{"compound": "dissociation of adsorbed H₂ into 2 H adatoms on Mo(110) at an acetylacetonate coverage of 1.7 nm⁻²", "system": "1.75 nm² cell, acac: acetylacetonate", "method": "rev-vdW-DF2", "remark": "this method missed its lab check on clean surfaces' barriers; the search may have missed a lower arrangement of the layer; the clean surface's cell may differ in width", "transition-state destabilization relative to the clean surface, both energies referenced to the gas (positive = less stable) [eV]": 0.03}
{"compound": "dissociation of adsorbed CH₃OH to adsorbed CH₂OH and H on Ru(10-15) with 1.8 preadsorbed acetylacetonate ligands per nm²", "system": "1.69 nm² cell, acac: acetylacetonate", "method": "r2SCAN+rVV10//rev-vdW-DF2", "remark": "the same calculation in rev-vdW-DF2 missed its lab check on clean surfaces' barriers; the clean surface's cell may differ in width", "transition-state destabilization relative to the clean surface, both energies referenced to the gas (positive = less stable) [eV]": 0.00}
{"compound": "ALD surface step CH₃CH₂OH* + Cl* → CH₃CH₂O* + HCl* on Ir(111) with 7.8 nm⁻² of preadsorbed Cl", "system": "1.03 nm² surface supercell", "method": "RPBE//rev-vdW-DF2", "remark": "the barrier may be too high, as the path starts above the reactants' lowest state; the layer rearranges into a higher form than its reference, and a lower one may exist; the search may have missed a lower arrangement of the layer; it binds differently on the clean surface", "transition-state destabilization relative to the clean surface, both energies referenced to the gas (positive = less stable) [eV]": 1.74}
{"compound": "the reaction Rh(EtCp)(chd)* → Rh(cyclo[CH2CHCHCHCHCH])(EtCp)* + H* on Rh(111) precovered with 7.6 CO per nm²", "system": "1.57 nm² cell, chd: 1,3-cyclohexadiene", "method": "RPBE//rev-vdW-DF2", "remark": "the top lies below the separated reactants or products", "transition-state destabilization relative to the clean surface, both energies referenced to the gas (positive = less stable) [eV]": -0.24}
{"compound": "the reaction Cu(acac)2* → Cu(acac)* + acac* on Al-terminated θ-CuAl2(001) precovered with 1.1 acac per nm²", "system": "1.83 nm² cell, acac: acetylacetonate", "method": "optB88-vdW//rev-vdW-DF2", "remark": "the same calculation in rev-vdW-DF2 missed its lab check on clean surfaces' barriers; the saddle has no imaginary mode on a rigid slab; the clean surface's value is doubtful; it binds differently on the clean surface", "transition-state destabilization relative to the clean surface, both energies referenced to the gas (positive = less stable) [eV]": -0.65}
{"compound": "O loss from MoO₂* to form MoO* and O* on the Si-terminated (112) facet of tetragonal-phase MoSi₂ already carrying 16.9 Si adatoms per nm²", "system": "1.24 nm² surface supercell", "method": "rev-vdW-DF2", "remark": "this method missed its lab check on clean surfaces' barriers; the layer has a lower arrangement that the search missed; the barrier may be far too high, as the path may not begin at the reactant's lowest pose; the saddle has no imaginary mode on a rigid slab; the surface itself rearranges; counts from the reactant's rearranged layer; the clean surface was searched harder than the layer", "transition-state destabilization relative to the clean surface, both energies referenced to the gas (positive = less stable) [eV]": -1.04}
{"compound": "Co(CO)₃(NO)* → Co(CO)₂(NO)* + CO* on H-precovered, Si-terminated CoSi₂(111) (8.1 H/nm²)", "system": "1.12 nm² surface supercell", "method": "r2SCAN+rVV10//rev-vdW-DF2", "remark": "the same calculation in rev-vdW-DF2 missed its lab check on clean surfaces' barriers; counts from the reactant's rearranged layer; the top may be too high, as its layer is in a higher form than the reactant's; the clean surface's value is doubtful", "transition-state destabilization relative to the clean surface, both energies referenced to the gas (positive = less stable) [eV]": -0.05}
{"compound": "reaction CoCp2* → Co(cyclo[CCHCHCHCH])(Cp)* + H* on Co/Si-terminated CoSi(100) precovered with 6.4 Cl per nm²", "system": "1.56 nm² surface supercell", "method": "r2SCAN+rVV10//rev-vdW-DF2", "remark": "the same calculation in rev-vdW-DF2 missed its lab check on clean surfaces' barriers; the slab's lower magnetic state isn't used; it binds differently on the clean surface", "transition-state destabilization relative to the clean surface, both energies referenced to the gas (positive = less stable) [eV]": -0.28}